Within r2SCAN meta-GGA, a silicon interstitial defect (Si(i)) in ordered Mg0.125Zn0.875Se (F-43m, No. 216) (an ordered alloy) (remark: the guest may have taken a host atom's site) is found to have a closest silicon–selenium distance, charge state +4 of 2.30 Å.